Computed values

LDA gives TlCaSCl [R3m, no. 160] an electron band mass of 1.19 m_e.

optPBE-vdW gives BiTeF [P63mc, no. 186] (remark: doubtful) an electron band mass of 0.29 m_e.

vdW-DF2 gives Rb2Mg2H4ClF [I4/mmm] an electron band mass of 0.40 m_e.

GAM predicts that SrY2O4 [Fd-3m] has an electron band mass of 0.45 m_e.